Calculated properties

## SrBe(CN2)2 in I-42d, #122
DD-r2SCANH with spin-orbit coupling results
energy by which the lowest direct gap exceeds the band gap with the DD-r2SCANH functional: 0.15 eV